Calculated properties

Compound & Space group & Case & Theory & Result & observed \\
\hline
monoclinic ordered Ge$_{1.5}$Si$_{1.5}$N$_4$ & Pm & - & HSE06 & computed widest DOS gap near the Fermi level E$_F$ 5.148 eV; computed HOMO-LUMO energy gap ΔE$_{HL}$ 5.148 eV & - \\
CuPt-type In$_{0.5}$Al$_{0.5}$P & - & - & PBEsol & computed widest DOS gap near the Fermi level E$_F$ 1.269 eV; computed HOMO-LUMO energy gap ΔE$_{HL}$ 1.269 eV & In0.5Al0.5P (alloy, F-43m): smallest direct gap = 2.61 eV (film, 6e+17 carriers per cm³, p-type cladding layer in laser structure, photoreflectance) \\
TiWO5 & Pmc21 & Ta substituting for Ti, 1 in 4 & optB88-vdW & computed widest DOS gap near the Fermi level E$_F$ 2.399 eV; computed HOMO-LUMO energy gap ΔE$_{HL}$ 0.000 eV & - \\
trigonal Ga2 In2 S1 Se3 & P3m1 & neutral point defect Va$_\text{Se}$ (site 1 of 3), biaxially strained by +1% in the (0001) plane (ordered-cell indices), supercell of 32 atoms & HSE06@PBE & computed widest DOS gap near the Fermi level E$_F$ 0.850 eV; computed HOMO-LUMO energy gap ΔE$_{HL}$ 0.850 eV & - \\
monoclinic Se2 Zr1 & P2$_1$/c & point defect Nb$_\text{Zr}$, 12.5% Nb doping & r2SCANh & computed widest DOS gap near the Fermi level E$_F$ 0.874 eV; computed HOMO-LUMO energy gap ΔE$_{HL}$ 0.874 eV; total spin moment per cell 1 Bohr magnetons; largest atomic spin magnetic moment 0.894 Bohr magnetons & undoped Se2 Zr1 (1T, P-3m1): band gap = 1.1 eV \\
orthorhombic In1 N6 Sc5 & Cmmm & - & LAK & computed widest DOS gap near the Fermi level E$_F$ 0.935 eV; computed HOMO-LUMO energy gap ΔE$_{HL}$ 0.935 eV & - \\
orthorhombic C2 Ca1 O6 Sr1 & Pmc2$_1$ & neutral point defect Va$_\text{O}$ (site 1 of 4), supercell size: 40 atoms & HSE06@PBE & computed widest DOS gap near the Fermi level E$_F$ 4.738 eV; computed HOMO-LUMO energy gap ΔE$_{HL}$ 4.738 eV & - \\
ZB GaAs & - & - & HSE06 & computed widest DOS gap near the Fermi level E$_F$ 1.018 eV; computed HOMO-LUMO energy gap ΔE$_{HL}$ 1.018 eV & band gap = 1.42 eV (298 K, direct) \\